First-principles data

PBEsol on HSE06 geometries gives the vacancy-vacancy pair (V_C–V_Si) in zinc-blende SiC (3C polytype, charge 0, spin 1, about C3v symmetry, nucleus: Si with 4 C at 1.88 to 1.89 Å, 4.67 Å from the atom with the most spin, mean of 6 alike) a Voronoi atomic spin population ρ of 0.005 electrons.

DFT-HSE06 gives O-site N (N_O) in alpha-quartz SiO2 (charge +1, spin 1, about C1 symmetry, nucleus: Si with 3 O at 1.58 to 1.59 Å and 1 N at 1.80 Å, 1.8 Å from the atom with the most spin) (remark: HSE06, which gave the structure, may spread the hole too far) a Voronoi atomic spin population ρ of -0.004 electrons, a N_s↑ − N_s↓ in the atom's PAW sphere of -0.005 electrons, a p-orbital spin population in the atom's PAW sphere of -0.013 electrons and a d-orbital spin population in the atom's PAW sphere of 0.001 electrons.

DFT-HSE06 predicts that Ni at an interstitial site (Ni_i) in m-HfO2 (charge +1, spin 1/2, about Ci symmetry, nucleus: Ni with 4 O at 1.98 to 1.99 Å and 2 Hf at 2.47 to 2.48 Å, part of the defect and with the most spin) has a Voronoi atomic spin population ρ of 0.902 electrons, a N_s↑ − N_s↓ in the atom's PAW sphere of 0.001 electrons, a p-orbital spin population in the atom's PAW sphere of -0.001 electrons and a d-orbital spin population in the atom's PAW sphere of 0.921 electrons.

PBEsol on HSE06 geometries gives Ta at an interstitial site (Ta_i) in beta-Si3N4 (space group #176) (charge -2, spin 1/2, about C1 symmetry, nucleus: Si with 4 N at 1.71 to 1.75 Å, 3.46 Å from the atom with the most spin, mean of 2 alike) (remark: a lower, rearranged state exists) a Voronoi atomic spin population ρ of 0.004 electrons.

DD-PBE0 on HSE06 geometries gives the Al-Fe pair (Al_Si–Fe_i) in Si (charge +1, spin 2, about Cs symmetry, nucleus: Si with 4 Si at 2.36 to 2.41 Å and 1 Fe at 2.73 Å, 2.73 Å from the atom with the most spin) a Voronoi atomic spin population ρ of 0.038 electrons.

DD-PBE0 on HSE06 geometries gives interstitial O in hexagonal La2O3 (space group P-3m1) (charge -1, spin 1/2, about C2h symmetry, nucleus: La with 7 O at 2.35 to 2.72 Å, 4.82 Å from the atom with the most spin, mean of 2 alike) (remark: this charge is never the stable one) a Voronoi atomic spin population ρ of 0.006 electrons.

r²SCAN on HSE06 geometries predicts that interstitial C in zinc-blende SiGe (space group F-43m) (an ordered alloy, charge -1, spin 1/2, about Cs symmetry, nucleus: Si with 1 C at 1.78 Å and 3 Ge at 2.37 to 2.49 Å, 3.07 Å from the atom with the most spin) has a Voronoi atomic spin population ρ of 0.017 electrons.

r²SCAN on HSE06 geometries gives O-site N (N_O) in cubic Y2O3 (space group #206) (charge +2, spin 1/2, about C1 symmetry, nucleus: Y with 5 O at 2.20 to 2.27 Å and 1 N at 2.30 Å, 2.3 Å from the atom with the most spin) a Voronoi atomic spin population ρ of -0.006 electrons.